Q: What does r2SCAN give for Sr2CrN3 [#2]?
A: The shortest Cr–N distance is 1.70 angstrom and the shortest Sr–N distance is 2.63 angstrom.

Q: What does HSE06 give for RbCuPS4 [#140]?
A: The computed E_g is 1.92 eV.

Q: What does r2SCAN+U give for Na2BiCuF8 [#2]?
A: The shortest Cu–F distance is 1.86 angstrom, the shortest Bi–F distance is 2.15 angstrom and the shortest Na–F distance is 2.28 angstrom.

Task: estimate the r2SCAN result for YRhCuSi2 [I-4m2].
Answer: magnitude of the Cu quadrupole coupling constant 9.57 MHz, frequency of the uppermost Cu NQR line 4.78 MHz, Si-site V_zz -1.63 ×10²¹ V/m² and asymmetry parameter of the electric field gradient at Si 0.57

Q: What does r2SCAN+rVV10 give for Cd3PAt3 [#6]?
A: The average Cd Bader charge is 0.65 e, the average P Bader charge is -0.80 e and the average At Bader charge is -0.38 e.

Q: What does r2SCAN+rVV10 give for C8H12BrNO3 [P1]?
A: The N 2p electron count per atom (filled states) is 2.5, the centroid of the occupied N 2p PDOS (E_VBM = 0) is -6.65 eV, the Br 4p electron count per atom (filled states) is 5.1 and the centroid of the occupied Br 4p PDOS (E_VBM = 0) is -2.08 eV.

Task: estimate the r2SCAN result for Ca5Ni3 [#140].
Answer: average Ca Bader charge 1.18 e and average Ni Bader charge -1.97 e

Q: What does r2SCAN give for Sc4NiRu2 [R-3m]?
A: The L* is 75, the CIE 1976 a* coordinate is 0.00, the CIE 1976 b* coordinate is 4 and the CIELAB chroma C* is 4.